Crystal	Space group	Functional	Remark	E_f [eV per atom]
K2AgIrCl6	P-3m1, trigonal	r2SCAN	-	-1.32
NbPt2	I4/mmm	PET-OMat-S (machine-learned potential)	-	-0.66
ScHfSbO6	P312, trigonal	SevenNet-0+D3(BJ) (machine-learned potential)	-	-2.77
ScHgZnAl	F-43m, cubic	r2SCAN	-	-0.24
LuScGe2O7	C2	optB88-vdW	doubtful: it includes the strain energy of another functional's geometry	-2.69
Hf4GaPbAs6	I-42m, tetragonal	HSE06	-	-0.67
ZnHfN2	R-3m, rhombohedral	PET-MAD-S 1.6 (machine-learned potential)	-	-1.14
MoTi3Si4	Pmm2, orthorhombic	r2SCAN	-	-0.41
Sn2GeSi2	R-3m	r2SCAN	-	0.16
ordered InAs0.625Sb0.375	R3m, rhombohedral	PBEsol	-	-0.13
SrHfF6	R-3m, rhombohedral	PBEsol	-	-3.79
Cu4Fe2SiGeS8	Pm	AM05	doubtful: it includes the strain energy of another functional's geometry	-0.29
Cu2CdGeSe3Te	Cm	PBEsol	-	-0.26
MgCoB	P4/nmm, tetragonal	LDA	-	-0.18
ordered Zn0.5Cd0.5S0.25Se0.25Te0.5	Fmm2, orthorhombic	MACE-MPA-0 (machine-learned potential)	-	-0.56
Ti2Sn	P-62m, hexagonal	r2SCAN	-	-0.20